Computed values

formula & system & method & remark & quadrupole coupling C_Q of ²H [MHz] & field-gradient asymmetry η \\
\hline
amorphous phase of InGaZnO$_{4}$ (3 K/ps quench) & H atom (neighbours In at 1.84 Å (which has 3 O), In at 1.96 Å (5 O); nearest O at 2.65 and 2.68 Å) at an O vacancy holding two H (charge +2; as one H on metal and a hydroxyl; the missing O was bonded to 2 In and 1 Zn; nearest metals In at 2.1 Å, Zn at 2.1 Å, In at 2.2 Å, Ga at 2.9 Å and Zn at 3.4 Å) & DFT-r2SCAN & such values missed their lab check, which had only other elements; a learned potential made the glass & 0.060 & 0.23 \\